Simulation summary

| Crystal | Space group | Method | Remark | E_f [eV per atom] |
|---|---|---|---|---|
| PbCdS₂ | #12 | r2SCAN+rVV10 | - | -0.75 |
| Ga5N2PSbAs | Cm | r2SCAN meta-GGA | - | -0.19 |
| PdNiSn | #131 | HSE06 hybrid DFT | - | -0.33 |
| Mg₂CuGaSe₄ | #121 | PBEsol+D3 | doubtful: it includes the strain energy of another functional's geometry | -0.81 |
| AgH₄MoNS₄ | #82 | vdW-DF-C09 | - | -0.53 |
| CsLi2Cl2I | P21/m | r2SCAN+D3(BJ)-ATM+SOC | doubtful: it includes the strain energy of another functional's geometry | -2.00 |
| YCuZn4 | R3m | WC | - | -0.18 |
| HfSi2GeO8 | Cmm2 | GAM | doubtful: it includes the strain energy of another functional's geometry | -2.14 |
| Mg₂Cd₃ZnTe₆ | #21 | r2SCAN meta-GGA | - | -0.72 |
| Mo₄SiC₂P | #187 | AM05 | - | -0.24 |
| LiYPdSi | #216 | DFT-LDA | - | -0.77 |
| Al₃Pt | #221 | MACE-MPA-0 (machine-learned potential) | - | -0.48 |